4H-SiC, rhodium atom occupying a silicon lattice site (Rh_Si), 4H polytype, charge -1, spin 1, on the hexagonal site of Si, about Cs symmetry, nucleus: Si with 4 C at 1.85 to 1.89 Å, 3.08 Å from the atom with the most spin, mean of 2 alike | PBEsol on HSE06 geometries (remark: the ground state is unsure) | site spin magnetisation (Voronoi-cell integration) 0.034 electrons